{"compound": "amorphous multicomponent oxide with In, Ga and Zn cations in a mole ratio of 1:3:6", "system": "Zn atom (bonded to 4 O at 1.91 to 2.05 Å) (the lower in coupling of 2 such), no defects, quench #4", "method": "HSE06 on r2SCAN geometries", "remark": "such values missed their lab check; a learned potential made the glass", "⁶⁷Zn NMR quadrupolar coupling parameter C_Q [MHz]": 13.2}
{"compound": "amorphous In-Zn mixed oxide with a molar In-to-Zn ratio of 1:1", "system": "Zn atom (bonded to 4 O; 3.67 Å from the defect) at an O vacancy (charge +2; the missing O was bonded to 4 In; nearest metals In at 2.3 Å, In at 2.3 Å, In at 2.3 Å, In at 2.5 Å and In at 3.3 Å)", "method": "r²SCAN", "remark": "such values missed their lab check; a learned potential made the glass; the structure isn't a minimum in HSE06; includes a lasting rearrangement of the glass; the sign means little, as η is near 1", "⁶⁷Zn NMR quadrupolar coupling parameter C_Q [MHz]": 12.1, "asymmetry parameter η of the electric field gradient tensor": 0.96}
{"compound": "InGaZnO4 in a low-density amorphous state at 5.24 g/cm³", "system": "Zn atom (bonded to 5 O at 2.00 to 2.27 Å) (the lower in coupling of 2 such), no defects, quench #6", "method": "LAK on r2SCAN geometries", "remark": "such values missed their lab check; a learned potential made the glass", "⁶⁷Zn NMR quadrupolar coupling parameter C_Q [MHz]": -10.9}
{"compound": "amorphous In-Ga-Zn oxide (In:Ga:Zn = 1:1:4)", "system": "Zn atom (bonded to 4 O at 1.90 to 2.08 Å), defect-free, quenched sample 3", "method": "r²SCAN", "remark": "such values missed their lab check; a learned potential made the glass", "⁶⁷Zn NMR quadrupolar coupling parameter C_Q [MHz]": 20.8, "asymmetry parameter η of the electric field gradient tensor": 0.86}
{"compound": "amorphous In-Zn mixed oxide with a molar In-to-Zn ratio of 1:3", "system": "Zn atom (bonded to 4 O; 3.72 Å from the defect) at an O vacancy (charge 0; the missing O was bonded to 2 In and 2 Zn; nearest metals Zn at 1.6 Å, Zn at 1.8 Å, In at 1.9 Å, In at 2.8 Å and Zn at 2.9 Å)", "method": "r²SCAN", "remark": "such values missed their lab check; a learned potential made the glass", "⁶⁷Zn NMR quadrupolar coupling parameter C_Q [MHz]": -18.8, "asymmetry parameter η of the electric field gradient tensor": 0.39}
{"compound": "amorphous In-Zn mixed oxide with a molar In-to-Zn ratio of 1:5", "system": "Zn atom (bonded to 4 O; 2.07 Å from the defect) at an O vacancy (charge +2; the missing O was bonded to 4 Zn; nearest metals Zn at 1.9 Å, Zn at 2.0 Å, Zn at 2.1 Å, Zn at 2.5 Å and Zn at 2.9 Å)", "method": "HSE06 on r2SCAN geometries", "remark": "such values missed their lab check; a learned potential made the glass", "⁶⁷Zn NMR quadrupolar coupling parameter C_Q [MHz]": 26.9}
{"compound": "amorphous multicomponent oxide with In, Ga and Zn cations in a mole ratio of 1:1:2", "system": "Zn atom (bonded to 4 O; 3.93 Å from the defect) at an O vacancy (charge 0; the missing O was bonded to 1 In, 1 Ga and 2 Zn; nearest metals Ga at 1.7 Å, Zn at 1.7 Å, In at 1.8 Å, Zn at 2.3 Å and In at 3.4 Å)", "method": "r²SCAN", "remark": "such values missed their lab check; a learned potential made the glass", "⁶⁷Zn NMR quadrupolar coupling parameter C_Q [MHz]": -14.9, "asymmetry parameter η of the electric field gradient tensor": 0.73}
{"compound": "amorphous Ga-Zn oxide (Ga:Zn = 1:5)", "system": "Zn atom (bonded to 3 O; 1.90 Å from the defect) at an O vacancy (charge 0; the missing O was bonded to 4 Zn; nearest metals Zn at 1.4 Å, Zn at 1.9 Å, Zn at 1.9 Å, Ga at 3.3 Å and Zn at 3.5 Å)", "method": "HSE06 on r2SCAN geometries", "remark": "such values missed their lab check; a learned potential made the glass", "⁶⁷Zn NMR quadrupolar coupling parameter C_Q [MHz]": 27.0}
{"compound": "amorphous In-Ga-Zn oxide (In:Ga:Zn = 3:2:1)", "system": "Zn atom (bonded to 5 O; 4.00 Å from the defect) at an O vacancy (charge 0; the missing O was bonded to 3 In and 1 Ga; nearest metals Ga at 1.4 Å, In at 1.8 Å, In at 2.3 Å, In at 2.9 Å and Ga at 3.7 Å)", "method": "r²SCAN", "remark": "such values missed their lab check; a learned potential made the glass; the structure isn't a minimum in HSE06", "⁶⁷Zn NMR quadrupolar coupling parameter C_Q [MHz]": -23.2, "asymmetry parameter η of the electric field gradient tensor": 0.72}
{"compound": "amorphous multicomponent oxide with In, Ga and Zn cations in a mole ratio of 5:1:3", "system": "Zn atom (bonded to 4 O at 1.94 to 2.24 Å), no defects, quench #4", "method": "r2SCAN with semicore states", "remark": "such values missed their lab check; a learned potential made the glass", "⁶⁷Zn NMR quadrupolar coupling parameter C_Q [MHz]": 26.1}
{"compound": "amorphous multicomponent oxide with In, Ga and Zn cations in a mole ratio of 3:1:2", "system": "Zn atom (bonded to 4 O; 3.64 Å from the defect) at an O vacancy (charge +2; the missing O was bonded to 1 In, 1 Ga and 2 Zn; nearest metals Zn at 2.3 Å, In at 2.7 Å, Zn at 2.7 Å, Ga at 2.9 Å and Ga at 3.3 Å)", "method": "HSE06 on r2SCAN geometries", "remark": "such values missed their lab check; a learned potential made the glass", "⁶⁷Zn NMR quadrupolar coupling parameter C_Q [MHz]": -19.5}
{"compound": "amorphous multicomponent oxide with In, Ga and Zn cations in a mole ratio of 2:1:1", "system": "Zn atom (bonded to 5 O at 1.95 to 2.44 Å), no defects, quench #2", "method": "LAK on r2SCAN geometries", "remark": "such values missed their lab check; a learned potential made the glass; the sign means little, as η is near 1", "⁶⁷Zn NMR quadrupolar coupling parameter C_Q [MHz]": 27.0}